DFT results

[r²SCAN] Ti3N4 in R-3m: energy of formation = -1.52 eV/atom